DFT results

- c-[C(C(C)(CH2))CHCHCCHCH]* + O* → c-[C(C(C)(CH))CHCHCCHCH]* + OH* on Ru(10-11): optB88-vdW//rev-vdW-DF2 (remark: the same calculation in rev-vdW-DF2 missed its lab check) transition-state energy relative to the separately adsorbed reactants 1.80 eV
- the reaction H2O* + O* → 2 OH* on Mo(111): r²SCAN+rVV10//rev-vdW-DF2 (remark: the same calculation in rev-vdW-DF2 missed its lab check; a lower minimum lies just before the saddle; the top lies below the separated reactants or products) transition-state energy relative to the separately adsorbed reactants -0.24 eV
- H2O* + F* → HF* + OH* on Rh(111): RPBE//rev-vdW-DF2 (remark: a lower minimum lies just before the saddle) transition-state energy relative to the separately adsorbed reactants 0.16 eV
- the reaction TiCpN* + H* → TiN* + CpH* on N/Ti-terminated TiN(100): optB88-vdW//rev-vdW-DF2 (remark: the same calculation in rev-vdW-DF2 missed its lab check; only an estimate, as no saddle converged) transition-state energy relative to the separately adsorbed reactants 1.86 eV
- CH3NC(CH3)O* + O* → CH3C(O)NCH2* + OH* on Ir(111): RPBE//rev-vdW-DF2 transition-state energy relative to the separately adsorbed reactants 1.76 eV
- reaction IrF6* + Si* → IrF5* + SiF* on Si-terminated IrSi(011) (axes b < a < c): rev-vdW-DF2 (remark: this method missed its lab check; the path may rise further; only an estimate, as no saddle converged; further bonds break past the saddle) transition-state energy relative to the separately adsorbed reactants 0.33 eV
- the reaction Al(CH3)3Cl* + RuCl3* → Al(CH3)2Cl* + Ru(CH3)Cl3* on Al-terminated RuAl(100): optB88-vdW//rev-vdW-DF2 (remark: the same calculation in rev-vdW-DF2 missed its lab check; an adsorbate has partly split; a bond is so stretched that an adsorbate may be little more than its pieces; close to its periodic image, so may depend on the cell's size; the barrier may be far too high, as the path may not begin at the reactant's lowest pose; only an estimate, as no saddle converged) transition-state energy relative to the separately adsorbed reactants 1.12 eV
- H2* + I* → HI* + H* on Cu(111): r²SCAN+rVV10//rev-vdW-DF2 (remark: the same calculation in rev-vdW-DF2 missed its lab check; probably too high; only an estimate, as no saddle converged) transition-state energy relative to the separately adsorbed reactants 1.27 eV
- reaction MoCl5* + H* → MoCl4* + HCl* on Si-terminated tetragonal MoSi2(112) precovered with 7.3 H per nm², periodic surface cell of 1.24 square nanometres: RPBE//rev-vdW-DF2 (remark: the layer rearranges into a higher form than its reference, and a lower one may exist; it may split as it lands; the surface itself rearranges; the barrier may be too low, as DFT didn't follow the whole path; DFT didn't follow the whole path) transition-state energy relative to the separately adsorbed reactants 2.03 eV